Calculated properties

Within WC, CuGeF6 in P-1 ((001)-plane biaxial strain: -1.5%, cell clamped out of plane) is found to have a magnetization M of 0.12 μB/atom.

FeCsF6 in R-3m (lattice parameters set to FrFeF6 values) was studied in HSE06 hybrid DFT, where its magnetization M equals 0.38 μB/atom.

V2SSe2Te in P3m1 was studied in HSE06 hybrid DFT, where its magnetization M equals 0.44 μB/atom.

Ca5VO6 in C2/m (+2% uniaxial strain along [010], other dimensions held) was studied in r2SCAN+D3(BJ) (remark: not the ground state), where its magnetization M equals 0.25 μB/atom.